| Compound | Symmetry | Theory | Density [g/cm³] | Energy above competing phases [meV/atom] | Cohesive energy [eV/atom] |
|---|---|---|---|---|---|
| rhombohedral YAgS2 | R-3m | DFT-r2SCAN | 4.02 | 46 | 4.74 |